DFT results

* AlIn₄ScN₆ (Pm): DFT (LDA) (remark: doubtful: it includes the strain energy of another functional's geometry) mixing energy relative to Sc₅AlN₆ and In₅AlN₆ in the P2/m structure 26.50 meV/atom